Relaxed structures from a DFT study of Co on C's site in C (Fd-3m)

They can include metastable forms, forms that only their symmetry keeps from distorting, and reference structures, such as a clean host or a free molecule. Many lattices were held, and may come from another functional. Learned potentials proposed many of the starting structures, and made any amorphous part.

A supercell with the defect (215 C and 1 Co atoms, charge -1), relaxed in HSE06:
216
Lattice="0 0 10.6793 0 -10.6793 0 10.6793 0 0" pbc="T T T"
C 2.15 -4.686 0.237
C 0.441 -10.235 0.447
C 4.006 -10.235 0.447
C 7.566 -10.233 0.446
C 9.346 -8.453 0.449
C 4.059 -6.726 0.394
C 7.564 -6.673 0.447
C 5.779 -4.894 0.444
C 9.347 -4.893 0.443
C 0.423 -3.084 0.436
C 4.003 -3.099 0.429
C 7.564 -3.114 0.443
C 2.223 -1.328 0.44
C 5.788 -1.33 0.442
C 9.336 -1.327 0.443
C 2.227 -8.464 0.454
C 5.792 -8.464 0.451
C 0.464 -6.664 0.456
C 3.117 -9.351 1.342
C 10.222 -9.358 1.341
C 6.679 -9.35 1.336
C 4.896 -7.575 1.334
C 8.455 -7.564 1.336
Co 2.879 -5.784 1.335
C 6.669 -5.785 1.335
C 10.244 -5.785 1.335
C 1.328 -3.961 1.299
C 4.896 -3.995 1.335
C 8.455 -4.006 1.333
C 3.117 -2.219 1.327
C 6.679 -2.22 1.333
C 10.222 -2.212 1.329
C 1.333 -0.445 1.335
C 4.897 -0.445 1.335
C 8.45 -0.445 1.335
C 1.328 -7.608 1.37
C 2.223 -10.241 2.23
C 5.788 -10.239 2.228
C 9.336 -10.242 2.227
C 0.423 -8.485 2.234
C 4.003 -8.47 2.241
C 7.564 -8.455 2.227
C 5.779 -6.675 2.225
C 9.347 -6.676 2.227
C 0.464 -4.905 2.214
C 7.564 -4.896 2.223
C 2.227 -3.105 2.216
C 5.792 -3.105 2.218
C 9.347 -3.117 2.221
C 0.441 -1.334 2.223
C 4.006 -1.334 2.223
C 7.566 -1.336 2.224
C 4.059 -4.844 2.275
C 2.151 -6.883 2.433
C 1.332 -9.365 3.131
C 4.897 -9.355 3.119
C 8.451 -9.348 3.117
C 6.672 -7.565 3.115
C 10.227 -7.573 3.123
C 4.896 -5.784 3.124
C 8.455 -5.786 3.114
C 3.12 -3.996 3.123
C 6.674 -4.007 3.113
C 10.246 -4.011 3.108
C 1.336 -2.224 3.111
C 4.896 -2.224 3.113
C 8.455 -2.229 3.113
C 3.116 -0.45 3.117
C 10.23 -0.45 3.116
C 6.676 -0.449 3.115
C 3.105 -7.647 3.197
C 1.328 -5.82 3.158
C 0.44 -10.245 4.011
C 4.006 -10.245 4.013
C 7.563 -10.237 4.006
C 5.784 -8.458 4.008
C 9.339 -8.459 4.01
C 0.423 -6.683 4.035
C 4.003 -6.691 4.02
C 7.564 -6.676 4.006
C 2.227 -4.903 4.014
C 5.792 -4.901 4.014
C 9.347 -4.899 4.003
C 0.449 -3.119 4.001
C 4.003 -3.105 4.014
C 7.565 -3.118 4.002
C 2.224 -1.337 4.006
C 5.786 -1.337 4.005
C 9.343 -1.34 4.004
C 2.231 -8.514 4.065
C 3.114 -9.378 4.928
C 6.674 -9.347 4.896
C 10.231 -9.349 4.899
C 1.332 -7.581 4.915
C 4.897 -7.57 4.904
C 8.451 -7.567 4.898
C 3.117 -5.792 4.901
C 6.679 -5.786 4.899
C 10.222 -5.791 4.908
C 1.336 -4.009 4.895
C 4.896 -4.006 4.895
C 8.455 -4.007 4.89
C 3.115 -2.221 4.898
C 6.676 -2.228 4.892
C 10.234 -2.229 4.891
C 1.333 -0.452 4.899
C 4.897 -0.45 4.896
C 8.454 -0.448 4.895
C 2.225 -10.249 5.8
C 5.785 -10.236 5.786
C 9.342 -10.236 5.787
C 0.44 -8.46 5.796
C 4.006 -8.463 5.795
C 7.563 -8.456 5.787
C 2.223 -6.679 5.792
C 5.788 -6.677 5.789
C 9.336 -6.676 5.792
C 0.441 -4.896 5.786
C 4.006 -4.896 5.785
C 7.566 -4.896 5.784
C 2.224 -3.114 5.783
C 5.786 -3.115 5.782
C 9.343 -3.116 5.78
C 0.442 -1.337 5.782
C 4.005 -1.334 5.786
C 7.564 -1.336 5.784
C 1.333 -9.349 6.681
C 4.897 -9.346 6.679
C 8.453 -9.345 6.677
C 3.116 -7.567 6.679
C 6.676 -7.565 6.678
C 10.23 -7.567 6.679
C 1.333 -5.785 6.674
C 4.897 -5.785 6.674
C 8.45 -5.785 6.674
C 3.116 -4.003 6.669
C 6.676 -4.004 6.671
C 10.23 -4.003 6.669
C 1.333 -2.221 6.668
C 4.897 -2.223 6.669
C 8.454 -2.225 6.672
C 3.114 -0.445 6.674
C 6.675 -0.445 6.674
C 10.233 -0.445 6.674
C 2.225 -1.32 7.55
C 0.442 -10.232 7.567
C 4.005 -10.235 7.563
C 7.564 -10.233 7.566
C 2.224 -8.455 7.566
C 5.786 -8.454 7.567
C 9.343 -8.453 7.569
C 0.441 -6.673 7.564
C 4.006 -6.673 7.564
C 7.566 -6.673 7.565
C 2.223 -4.89 7.558
C 5.788 -4.892 7.56
C 9.336 -4.893 7.557
C 0.44 -3.109 7.553
C 4.006 -3.106 7.554
C 7.563 -3.113 7.562
C 5.785 -1.333 7.563
C 9.342 -1.333 7.563
C 3.117 -5.778 8.448
C 6.679 -5.784 8.449
C 10.222 -5.779 8.441
C 1.332 -3.988 8.433
C 4.897 -4 8.444
C 3.114 -2.192 8.421
C 10.231 -2.221 8.45
C 3.115 -9.348 8.451
C 6.675 -9.342 8.457
C 10.234 -9.341 8.458
C 1.336 -7.561 8.454
C 4.896 -7.564 8.453
C 8.455 -7.563 8.458
C 8.451 -4.002 8.451
C 6.674 -2.223 8.452
C 1.333 -0.439 8.45
C 4.897 -0.44 8.453
C 8.453 -0.443 8.454
C 2.224 -10.232 9.343
C 5.786 -10.232 9.345
C 9.343 -10.23 9.346
C 0.449 -8.45 9.349
C 4.003 -8.464 9.335
C 7.565 -8.452 9.347
C 2.227 -6.666 9.335
C 5.792 -6.668 9.335
C 9.346 -6.671 9.346
C 0.423 -4.886 9.314
C 4.003 -4.878 9.329
C 7.564 -4.893 9.344
C 2.231 -3.055 9.285
C 5.784 -3.111 9.341
C 9.339 -3.11 9.34
C 0.44 -1.324 9.339
C 4.006 -1.324 9.336
C 7.563 -1.332 9.343
C 1.336 -9.345 10.238
C 4.896 -9.346 10.235
C 8.455 -9.341 10.236
C 3.12 -7.574 10.225
C 6.674 -7.563 10.236
C 10.245 -7.558 10.24
C 4.895 -5.785 10.224
C 8.455 -5.783 10.235
C 1.328 -5.749 10.191
C 6.672 -4.005 10.234
C 10.227 -3.997 10.226
C 3.105 -3.922 10.152
C 1.332 -2.204 10.217
C 4.897 -2.215 10.229
C 8.451 -2.222 10.231
C 3.116 -0.44 10.232
C 6.676 -0.442 10.233
C 10.23 -0.44 10.232
